First-principles data

r2SCAN on HSE06 geometries gives Si on Al's site next to interstitial H in alpha-Al2O3 in R-3c (charge -1, spin 1/2, about C3 symmetry, nucleus: O with 4 Al at 1.85 to 1.98 Å, 3.94 Å from the atom with the most spin, mean of 3 alike) an eQV_zz/h at the ¹⁷O nucleus of 2.22 MHz and a spin-up minus spin-down electron count in the atom's Voronoi cell of 0.003 electrons. r2SCAN on HSE06 geometries predicts that Cu on Si's site in alpha-quartz SiO2 in P3221 (charge -2, spin 1/2, about C2 symmetry, nucleus: O with 1 Si at 1.55 Å and 1 Cu at 1.87 Å, 1.87 Å from the atom with the most spin, mean of 2 alike) has an eQV_zz/h at the ¹⁷O nucleus of -2.84 MHz and a spin-up minus spin-down electron count in the atom's Voronoi cell of 0.062 electrons. r2SCAN on HSE06 geometries predicts that As_O in β-Ga2O3 (charge 0, spin 1/2, on the O site with 3 Ga at a mean 1.91 Å, about Cs symmetry, nucleus: O with 4 Ga at 1.84 to 2.19 Å, 2.94 Å from the atom with the most spin) (remark: this charge is never the stable one) has an eQV_zz/h at the ¹⁷O nucleus of -2.24 MHz and a spin-up minus spin-down electron count in the atom's Voronoi cell of 0.029 electrons. PBEsol on HSE06 geometries predicts that B_Ge in hexagonal GeO2 (charge +1, spin 1, about C1 symmetry, nucleus: O with 1 B at 1.44 Å and 1 Ge at 1.81 Å, 2.41 Å from the atom with the most spin) (remark: a lower, rearranged state exists; the sign means little, as η is near 1) has an eQV_zz/h at the ¹⁷O nucleus of 3.63 MHz.